Computed values

WTa6 (space group I4/mmm) by PBEsol -> density of states within about 0.2 eV of the Fermi level 1.152 states/eV per atom
Nb₄W₂RuCu (space group R3̄m) by LDA -> density of states within about 0.2 eV of the Fermi level 0.604 states/eV per atom